Calculated properties

At the r²SCAN+D3(BJ) level, VTaCS2 in P3m1 shows a mass density of 6.972 g/cc, a ⟨dNN⟩ of 2.252 Å, a cell parameter a of 3.172 Å, a c of 8.422 Å and a S-site bond length averaged over the 3 nearest neighbours of 2.419 Å. According to r2SCAN, NiMg2S4 in No. 74 has a mass density of 2.960 g/cc, a ⟨dNN⟩ of 2.347 Å, a cell parameter a of 7.057 Å, a b-axis lattice constant of 7.211 Å, a c of 10.39 Å and a S-site bond length averaged over the 4 nearest neighbours of 2.428 Å.